DFT results

We ran hybrid DFT (HSE06) on α′-Ga2S3 [Cc] and found that its mean electron effective mass is 0.27 m_e.
We ran vdW-DF-cx on α-PbO [P4/nmm] ([100]–[001] shear strain: +2.25%) and found that its mean electron effective mass is 0.30 m_e.
We ran DFT (r2SCAN) on thortveitite-type Zn2V2O7 (remark: doubtful: the cells may differ in a second way, such as a distortion that only some of them made, so their differences needn't come from the stated change) and found that its mean electron effective mass is 1.43 m_e.
When tetragonal Pb4ZnS5 [I4] (fixed Pb4CdS5 cell) is calculated with DFT (PBEsol), the mean electron effective mass is 0.25 m_e.
We ran DFT (PBEsol) on rhombohedral NaScTe2 [R-3m] and found that its mean electron effective mass is 0.56 m_e.
When triclinic C14H12N2O4 [P-1] (P = 6 GPa) is calculated with DFT-LDA, the mean electron effective mass is 3.20 m_e.
When tetragonal CdB2O4 [I4/m] (uniaxial [001] strain of -3.6%, laterally clamped) is calculated with DFT (PBEsol), the mean electron effective mass is 0.60 m_e.
When orthorhombic Na2NiO2 [Immm] ((100) in-plane biaxial strain of -1%) is calculated with DFT (PBEsol), the mean electron effective mass is 1.17 m_e.
We ran DFT (PBEsol) on double perovskite Ba2YSbO6 and found that its mean electron effective mass is 0.40 m_e.
When hexagonal Xe [P6_3/mmc] is calculated with HSE06+D3, the mean electron effective mass is 0.45 m_e.
We ran DFT (r2SCAN) on triclinic Mg4ZnSSe4 [P1] (-1% [001] uniaxial strain) and found that its mean electron effective mass is 0.21 m_e.
We ran rVV10 on triclinic Si20H46N2O2Zn2 [P-1] and found that its mean electron effective mass is 1.21 m_e.